formula & space group & functional & result \\
\hline
Ba$_{2}$Sr$_{4}$Y$_{3}$W$_{6}$N$_{18}$ & Immm, No. 71 & r²SCAN & bulk modulus 151 GPa \\
Mg5Ta4O15 & P1 & HSE & theoretical minimum direct band gap 5.26 eV \\